Calculated properties

wurtzite Al₀.₆₇Sc₀.₃₃N co-doped with Zn on 2.08% of cation sites and O on 2.08% of anion sites (stress-free, one quasi-random Al31Sc16ZnN47O cell) was studied in r²SCAN (remark: the same calculation in HSE06 missed its lab check), where its calculated bandgap (counting any defect levels) equals 3.60 eV. a shorted capacitor of polar (Pca21) Hf0.5Zr0.5O2 (111) between Ru(0001) electrodes (6 cation planes thick, ordered alloy, hcp Ru strained to fit the film, abrupt single-domain model, polarization counted from cubic fluorite, with 1/2 H added for each outermost cation at its top interface, polarized away from the top interface) was studied in r2SCAN+rVV10 (remark: not checked against measurements), where its out-of-plane polarization ratio P_mid-film/P_bulk equals 106 %. A Co(Hf) center in ordered Hf₀.₅Zr₀.₅O₂ (space group Pc) (net spin 5 μB at charge 0 and 4 μB at charge -1) was studied in HSE06 (remark: the same atoms are lower as another defect; such energies were too low in their lab check), where its vertical emission energy for radiative capture of an electron by the defect in charge state 0 equals 3.45 eV. the gas-phase dissociation FeCpEt(CO)⁻ (rearranged) → FeEt(CO)⁻ + Cp was studied in ωB97M-V//ωB97X-D3(BJ) (remark: not checked against measurements; the double hybrid and the other functionals disagree; spin-contaminated), where its dissociation energy D_0 equals 3.20 eV. Within r2SCAN with a full core hole, an O atom (neighbours Zn at 2.02 Å (which has 3 O), Zn at 2.03 Å (4 O), In at 2.16 Å (6 O), In at 2.17 Å (6 O); 2.52 Å from the defect) at an O vacancy (charge 0; the missing O was bonded to 1 Ga and 2 Zn; nearest metals Ga at 1.5 Å, Zn at 1.5 Å, Zn at 2.2 Å, Ga at 3.2 Å and Ga at 3.6 Å) in InGaZnO₄ (amorphous) (1 eV broadening, energy scale calibrated to ZnO's measured peak) (remark: such values missed their lab check; a learned potential made the glass) is found to have a photon energy at which the O K-edge absorption cross section first reaches 0.25 Mb of 531.63 eV, a normalized first moment of the O K-edge XAS spectrum over 528–548 eV of 538.59 eV, an energy position of peak 1 of 2 in the O K-edge X-ray absorption near-edge structure of 533.2 eV and an energy of the 2nd of 2 maxima in the oxygen K-edge X-ray absorption spectrum of 538.7 eV. Within PBEsol, manganese interstitial migration in zincblende GaAs (path: the lowest for long-range travel, charge +2) (remark: the same calculation in r2SCAN missed its lab check) is found to have a migration volume (positive if pressure raises the barrier) of 4.1 Å^3, a slope of migration energy vs. tensile biaxial strain in the (001) plane of -20 meV/%, a min. dE_m/dε over orientations (uniaxial stress ∥ [110], tensile ε > 0) of -13 meV/% and a maximum strain derivative of the migration barrier over orientations, uniaxial stress along [110] (tensile strain positive) of -6 meV/%. The reaction Zr(NMe2)4 → C8H23N4Zr* + H* (by C-H scission; Zr(NMe2)4 = tetrakis(dimethylamido)zirconium) on pristine W(110) (1.13 nm² cell) was studied in RPBE//r2SCAN+rVV10 (remark: r2SCAN+rVV10 missed its lab check on barriers), where its activation energy E_a referenced to the adsorbed state equals 0.41 eV and its apparent barrier (transition state vs. separated reactants) equals 0.09 eV. Cd-doped GaAs (F-43m, 8.1×10²⁰ cm⁻³, 3.7% of Ga sites substituted) (periodic array of neutral dopants, at the undoped r2SCAN lattice, no spin-orbit coupling) was studied in HSE06 on r2SCAN geometries (remark: this method missed its lab check), where its optical band gap widening equals 0.355 eV, its optical (conductivity) effective mass of holes equals 0.415 mₑ and its unscreened plasma energy ħω_p equals 1.65 eV. a (101) superlattice of rutile TiO2 and SnO2 (1 and 1 cation planes in turn, stress-free) was studied in LDA (remark: not checked against measurements), where its ΔE relative to 0.5 TiO₂ (rutile) + 0.5 SnO₂ (rutile) equals 132.9 meV per formula unit. the aqueous cleavage of the Si-Si bond of SiH3-SiH3 (a cluster model of silicon) by F⁻ (3 further explicit waters, etchant at 1 mol/L, associative path) was studied in ωB97M-V/C-PCM//B3LYP-D4 (remark: this method missed its lab check), where its G_rel of the reactant complex (RC) at 25 °C, with the infinitely separated reactants set to zero equals 34.7 kJ mol⁻¹, its activation free energy from the separated reactants to the first transition state (Si–F bond formation) at 25 °C equals 53.9 kJ mol⁻¹, its free-energy difference at 25 °C (first intermediate, an adduct, minus separated reactants) equals 52.0 kJ mol⁻¹, its ΔG(IM2) relative to isolated reactants (bond cleaved, new group on central atom, T = 25 °C) equals 81.3 kJ mol⁻¹, its ΔG(isolated reactants → IM3) at 25 °C (bond broken and new group on the center in IM3) equals 66.8 kJ mol⁻¹ and its ΔG(isolated reactants → H-transfer TS4) at 25 °C equals 76.6 kJ mol⁻¹. Within PBEsol at r2SCAN's lattice, Hᵢ–Mg(Hf) in monoclinic HfO₂ (space group P2₁/c) (charge -1, C1 symmetry) is found to have a bond length r(H–O) in the defect centre of 1.023 angstrom and a d(H···O) from the defect H to the closest acceptor it faces of 1.618 angstrom. Within G₀W₀@r2SCAN + r2SCAN relaxation energies, As on Zr's site in monoclinic ZrO2 (space group P21/c) (remark: the host's gap may be too narrow; not converged with the cell's size; not checked against measurements) is found to have a transition level ε(+1/−1) measured from the VBM of 2.36 eV. A Ga atom (bonded to 5 O; 3.57 Å from the defect) at interstitial H (charge -1; as H on metal; nearest metals Zn at 1.6 Å, Ga at 2.2 Å, Zn at 2.7 Å, Ga at 2.9 Å and In at 3.0 Å) in amorphous 1:3:2 indium-gallium-zinc oxide was studied in HSE06 on r2SCAN geometries (remark: such values missed their lab check; a learned potential made the glass; usually not the lowest form at this charge), where its ⁷¹Ga quadrupole coupling C_Q (eQV_zz/h) equals 15.5 MHz. Within r2SCAN+rVV10//rev-vdW-DF2, the (111) surface of Ni2Si (space group Pnma) (outer planes as cut: Si/Si/Ni2/Si at depths of 0.0/0.2/0.4/0.6 Å, axes: 5.0 × 3.7 × 7.0 Å) (remark: not checked against measurements) is found to have a work function Φ of 4.83 eV. Measurements on Ni2Si (Pnma) find a work function of 4.94 eV. polar orthorhombic (Pca21) Hf0.5Zr0.5O2 with La on 6.25% of the cation sites and Ta on 6.25% of the cation sites (stress-free, one quasi-random Hf14Zr14La2Ta2O64 cell, single domain, axis 1 the long one and 3 along the polarization as counted from fluorite) was studied in PBEsol (remark: not checked against measurements), where its C44 equals 81 GPa, its C55 equals 80 GPa and its C66 equals 116 GPa. Within r2SCAN-D4//ωB97X-D3(BJ), gaseous GeMe2(tBu) (name: (tert-butyl)dimethylgermanium) (remark: not checked against measurements) is found to have an IP_vert of 7.08 eV, an adiabatic ionization energy of 6.19 eV, an E(neutral) − E(anion) with both at the neutral equilibrium geometry of 0.55 eV, an adiabatic electron affinity of 1.25 eV and an anion vertical detachment energy of 1.71 eV. Within r2SCAN + T-matrix and Boltzmann transport, an As(Zn) center in zincite (ZnO) (charge +3, no free-carrier scattering, 1e20 defects/cm³, 300 K, relaxation-time approximation) (remark: this method missed its lab check on dopants that give free carriers; the defect's scattering is probably a little low) is found to have an upper cutoff frequency for 50% of the cumulative phonon thermal conductivity of 1.6 THz and a phonon MFP Λ at κ_cum/κ_L = 50% of 150 nm. Within DD-r2SCAN + one-dimensional multiphonon theory with HSE06 coupling, V(C)–Ti(Si) in 4H-SiC (on the hexagonal site of C and the quasi-cubic site of Si, net spin 1 μB at charge +1 and 0 μB at charge 0) (remark: the spin is unsure; a lower electronic state was found; from an extrapolated curve; other routes probably dominate; such values missed their lab check badly, and real capture can be far faster) is found to have a direct NMP electron capture cross section, 300 K, charge state +1 of 4.6e-22 cm². GaN (P63mc) with S on 2.08% of the N sites (9.2×10²⁰ cm⁻³) (periodic array of neutral dopants, at the undoped r2SCAN lattice, no spin-orbit coupling) was studied in TASK on r2SCAN geometries (remark: not checked against measurements), where its number of conduction electrons per impurity atom equals 1. Within r2SCAN+rVV10, polar orthorhombic (Pca21) Hf0.5Zr0.5O2 with Gd on 6.25% of the cation sites, Ga on 6.25% of the cation sites and compensating vacancies on 3.12% of the O sites (stress-free, one quasi-random Hf14Zr14Gd2Ga2O62 cell) is found to have an effective coordination number of gallium of 5.2, a mean bond length of gallium atoms of 1.978 angstrom, an effective coordination number of oxygen of 3.3 and a mean bond length of oxygen atoms of 2.126 angstrom. An In atom (with a share of the trapped electrons; neighbours O at 2.09, 2.27 and 2.37 Å; nearest metal Zn at 2.74 Å; 2.63 Å from the defect) at interstitial H (charge -1; as a hydroxyl; nearest metals Zn at 2.5 Å, Zn at 2.5 Å, In at 2.6 Å, In at 2.9 Å and In at 3.0 Å) in amorphous 4:2:3 indium-gallium-zinc oxide was studied in LAK ΔSCF on r2SCAN geometries (remark: not checked against measurements; a learned potential made the glass; it may ionize in a larger cell; metals trap two of the electrons, and in HSE06 such forms are almost never as stable as charge +1; without the cell's charged background, about 0.2 eV higher per unit of positive charge), where its In 3d core-level shift (CLS) from the mean In binding energy in the pristine film equals -0.41 eV. Within scalar-relativistic ωB97M-V, an isolated pair of neutral Lu and Tl atoms (lowest electronic state found, relative to the separate atoms) (remark: not checked against measurements) is found to have an energy relative to the separated atoms at R = 1 Å of 319.9 eV and an energy relative to the separated atoms at R = 1.1 Å of 204.0 eV. Within PBE0-D3(BJ)/SMD//B3LYP-D4, the aqueous cleavage of the B-N bond of B(OH)2-NHBH2 (a cluster model of boron nitride) by F⁻ (3 further explicit waters, etchant at 1 mol/L, associative path) (remark: this method missed its lab check) is found to have a G_rel of the reactant complex (RC) at 25 °C, with the infinitely separated reactants set to zero of 20.9 kJ mol⁻¹, an activation free energy from the separated reactants to the first transition state (B–F bond formation) at 25 °C of 54.6 kJ mol⁻¹, a free energy of the adduct intermediate relative to the isolated reactants at 25 °C of 30.4 kJ mol⁻¹, a G(TS2) − G(separated reactants) for B–N bond breaking with H transfer at 25 °C of 112.6 kJ mol⁻¹ and a G(product complex) − G(separated reactants) at 25 °C of -4.1 kJ mol⁻¹. cubic SiP₂ was studied in rev-vdW-DF2 (remark: not checked against measurements), where its heat of formation at 298 K from solid silicon and black phosphorus, with harmonic phonons equals -0.149 eV atom⁻¹.